Simulation summary

Within r²SCAN, Ca2HfPt7P3 [I-4m2] is found to have a reflectance at 450 nm of 47 %, a reflectance at 550 nm of 49 %, a reflectance at 633 nm of 52 % and a reflectance at 650 nm of 53 %.

NdHoH2Cl4 [P-6m2] was studied in r²SCAN+rVV10, where its electron mass m* in the basal (ab) plane equals 2.4 m_0 and its electron effective mass along c equals 49 m_0.

Sc3Zr3MnTe2 [P-62m, hexagonal] was studied in r²SCAN, where its average atomic basin volume of scandium from Bader analysis equals 12.8 Å^3, its average atomic basin volume of zirconium from Bader analysis equals 21.5 Å^3, its average atomic basin volume of manganese from Bader analysis equals 27.0 Å^3 and its average atomic basin volume of tellurium from Bader analysis equals 32.6 Å^3.

Ba4CoTi2O10 [Cmce, orthorhombic] was studied in r²SCAN+U, where its effective mass of electrons equals 22.00 m_0.

Within r²SCAN, Mg2Pt6B [P4/mmm, tetragonal] is found to have an unscreened Drude plasma frequency ħω_p of 3.72 eV, a lowest principal unscreened plasma frequency of 3.49 eV, a plasmonic quality factor −ε1/ε2 at 633 nm of 0.44, a solar absorptance of an opaque sample of 36 %, a light transmittance τv of a 10 nm layer of 16 % and a ⟨ε2^inter⟩ (800–2500 nm) of 34.

BaPuO3 [Pnma] was studied in r²SCAN shifted to the HSE06 gap, where its refractive index in the long-wavelength limit equals 2.13, its ε∞ equals 4.56, its refractive index at 589 nm equals 2.24, its double refraction at long wavelengths equals 0.035, its Δn(589 nm) equals 0.054 and its lowest photon energy with direct absorption coefficient α_dir ≥ 1 μm⁻¹ equals 2.85 eV.

Within r²SCAN, Pt2AgZn3 [P4/mmm, tetragonal] is found to have a V/N of 15 Å^3/atom.

GeAs4S8 [F-43m, cubic] was studied in GW (G₀W₀@r²SCAN), where its calculated minimum direct band gap equals 2.06 eV, its quasiparticle renormalization factor Z at the VBM equals 0.74, its renormalisation factor Z at the conduction-band minimum equals 0.77, its bandgap calculated with spin–orbit coupling (SOC) equals 1.47 eV and its calculated direct gap Eg,dir with spin-orbit coupling included equals 2.05 eV.

MnPd2Cu [I4/mmm] was studied in r²SCAN, where its real dielectric function ε1(633 nm) equals -0.61 and its ε2 at 633 nm equals 33.

ordered Ge0.75Si0.25 [P-4m2, tetragonal] was studied in r²SCAN, where its ΔHf equals 0.0 eV/atom.

Within r²SCAN, Sr2PaO4 [Pbam] is found to have an energy separation to the next valence band of the same spin of 0.00 eV.

Sr2YF8 [P-1, triclinic] was studied in r²SCAN, where its largest sphere-integrated spin magnetic moment equals 0.54 μB.

CaBi2F8 [I4/mmm, tetragonal] was studied in r²SCAN shifted to the HSE06 gap with spin–orbit coupling, where its lowest photon energy with direct absorption coefficient α_dir ≥ 1 μm⁻¹ equals 5.63 eV, its calculated optical absorption onset relative to Eg equals 1.09 eV, its lowest photon energy with direct absorption coefficient α_dir ≥ 10 μm⁻¹ equals 5.79 eV, its direct absorption coefficient at 589 nm equals 0.00 per μm and its η_max of an ideal 0.5 μm thick solar cell (direct transitions only) equals 0.0 %.

Within r²SCAN, Na2AcPuO6 [P21/c] is found to have a calculated minimum direct band gap of 2.13 eV and a bandgap calculated with spin–orbit coupling (SOC) of 1.50 eV.

SiSeS [C2/m, monoclinic] was studied in r²SCAN+rVV10, where its occupation n_3p per Si atom equals 2.2, its occupation n_4p per Se atom equals 4.4, its selenium 4p band centre (filled states only, valence band top at zero) equals -2.33 eV, its occupation n_3p per S atom equals 4.5 and its sulfur 3p band centre (filled states only, valence band top at zero) equals -2.86 eV.

Within r²SCAN, TaVIr2 [P4/mmm, tetragonal] is found to have an incompressibility of 291 GPa.

Ba2Mg4AgIn3 [P-4m2, tetragonal] was studied in r²SCAN, where its NN Mg–Ag separation equals 2.85 Å, its NN Mg–In separation equals 2.85 Å and its NN Ba–In separation equals 3.79 Å.

Within r²SCAN+U, Bi2FeF8 [C2/m] is found to have a NN Fe–F separation of 1.99 Å and a NN Bi–F separation of 2.15 Å.

Sr12P6O [R-3, rhombohedral] was studied in r²SCAN+rVV10, where its ΔHf equals -1.2 eV/atom.

Within r²SCAN, Na4MnGe2Se6 [C2] is found to have a NN Ge–Se separation of 2.35 Å, a NN Mn–Se separation of 2.75 Å and a NN Na–Se separation of 2.94 Å.

Within r²SCAN+rVV10, SrP15 [P-1] is found to have a Vzz(Sr) of -4.38 ×10²¹ V/m², a ηQ(Sr) of 0.36, a magnitude of e²qQ/h at the Sr site of 32.3 MHz and a highest Sr NQR frequency of 5.33 MHz.

SrGaO(BO3) [Pccn] was studied in r²SCAN, where its electron effective mass mn* (density of states) equals 0.52 m_0, its electron effective density of states (Nc) at 300 K equals 9.4e+18 cm^-3, its CB1–CB2 separation equals 0.43 eV, its hole effective mass mp* equals 5.9 m_0, its hole DOS mass mdh equals 6.9 m_0 and its 300 K effective density of valence-band states NV equals 4.5e+20 cm^-3.

Within r²SCAN, Sc2VCo3 [P63/mmc, hexagonal] is found to have an incompressibility of 131 GPa.

Li2CaTa2O7 [I4/mmm, tetragonal] was studied in r²SCAN, where its C11 equals 381 GPa, its C12 equals 81.4 GPa, its C13 equals 66.5 GPa, its C33 equals 109 GPa, its C44 equals 81.4 GPa and its C66 equals 85.4 GPa.